Computed values

Task: estimate the r2SCAN result for cubic Nb₆Co₁₆Ge₇ (Fm3̄m, No. 225).
Answer: bulk elastic modulus 208 GPa

Q: What does r2SCAN give for tetragonal HfTiIr (I4mm, No. 107)?
A: The bulk elastic modulus is 181 GPa.

Q: What does r2SCAN give for Cu2ZnSiS4 (Pc)?
A: The bulk elastic modulus is 86 GPa.

Task: estimate the r2SCAN result for orthorhombic Pd₈CuSb₂ (Immm, No. 71).
Answer: bulk elastic modulus 154 GPa

Task: estimate the r2SCAN result for YTa3O9 (P21/m).
Answer: bulk elastic modulus 149 GPa

Q: What does r2SCAN give for tetragonal KCu₄Se₃ (P4/mmm, No. 123)?
A: The bulk elastic modulus is 46 GPa.

Task: estimate the r2SCAN result for monoclinic Sr₂Hf₃O₈ (C2/m, No. 12).
Answer: bulk elastic modulus 119 GPa

Q: What does r2SCAN+U give for AlV3O6 (C2)?
A: The bulk elastic modulus is 155 GPa.

Q: What does r2SCAN+rVV10 give for orthorhombic Al₅Sb₃Te₃ (Pmm2, No. 25)?
A: The bulk elastic modulus is 41 GPa.

Q: What does r2SCAN give for orthorhombic Ti₂AlGe₃ (Pmmn, No. 59)?
A: The bulk elastic modulus is 118 GPa.

Task: estimate the r2SCAN+rVV10 result for monoclinic Cd₄SiSe₆ (Cc, No. 9).
Answer: bulk elastic modulus 39 GPa

Q: What does r2SCAN give for CuBSeS (Cc)?
A: The bulk elastic modulus is 109 GPa.

Q: What does r2SCAN give for Y2Pt (Pnma)?
A: The bulk elastic modulus is 74 GPa.

Q: What does r2SCAN give for L12 Cu3Al (Pm-3m)?
A: The bulk elastic modulus is 152 GPa.

Task: estimate the r2SCAN result for rhombohedral Ca₃FeRhO₆ (R3̄c, No. 167).
Answer: bulk elastic modulus 136 GPa

Task: estimate the r2SCAN result for TiMo2AlC2 (P63/mmc).
Answer: bulk elastic modulus 233 GPa

Q: What does r2SCAN give for Hf2Ti2C3 (C2/m)?
A: The bulk elastic modulus is 195 GPa.

Task: estimate the r2SCAN result for monoclinic Fe₆BP (P2₁/m, No. 11).
Answer: bulk elastic modulus 177 GPa

Q: What does r2SCAN give for rhombohedral Nb₄Ru (R3̄m, No. 166)?
A: The bulk elastic modulus is 208 GPa.

Q: What does r2SCAN give for monoclinic Ag₅GaSn (C2/c, No. 15)?
A: The bulk elastic modulus is 88 GPa.

Task: estimate the r2SCAN result for cubic WFe (Pm3̄m, No. 221).
Answer: bulk elastic modulus 248 GPa

Q: What does r2SCAN+rVV10 give for monoclinic Nb₃Se₅Br₇ (P2₁/m, No. 11)?
A: The bulk elastic modulus is 20 GPa.

Task: estimate the r2SCAN result for monoclinic Co₂Ge₃ (C2/c, No. 15).
Answer: bulk elastic modulus 131 GPa

Q: What does r2SCAN+rVV10 give for tetragonal Mo₉NiSi₆ (I4̄2m, No. 121)?
A: The bulk elastic modulus is 256 GPa.